DFT results

formula, space group, system, functional, remark, result
monoclinic Sr-Ag compound Sr3Ag11, "C2/m, #12", -, HSE12s, -, DOS within ~0.4 eV of E_F 0.307 states/eV per atom
tetragonal ThNiSi (thorium nickel silicide), "I4_1md, #109", "(110) facet, thickness t = 10.0 Å", hybrid DFT (HSE06), doubtful: it includes the strain energy of another functional's geometry, surface energy per unit area 1.6 J m-2
hexagonal ordered ScAs0.5Sb0.5, "P6_3/mmc, #194", "neutral v(Sb) defect, 32 atoms per supercell", DFT (PBEsol), -, DOS within ~0.4 eV of E_F 0.445 states/eV per atom
cubic Y-Co-Zn compound Y2CoZn, "Fm-3m, #225", "(110) facet, thickness t = 7.2 Å", hybrid DFT (HSE06), doubtful: it includes the strain energy of another functional's geometry, surface energy per unit area 1.2 J m-2
tetragonal Mg-Pd-Zn compound Mg2Pd3Zn, "P4/mmm, #123", -, DFT (r2SCAN), -, formation energy per atom -0.7 eV per atom
tetragonal Ba5Bi2O2 (barium bismuth oxide), "P4/mmm, #123", "neutral v(Ba) defect (13-fold site), 36 atoms per supercell", r²SCAN+rVV10, -, maximum site-projected spin moment 0.000 Bohr magnetons
Ba15LaBi4Se8, Pm, -, r²SCAN+SOC, -, DOS within ~0.4 eV of E_F 0.680 states/eV per atom
MnCuZn6, P4/mmm, "neutral Mn-on-Cu antisite, 32-atom cell, from the pure elements", DFT (r2SCAN), -, defect formation energy 0.0 eV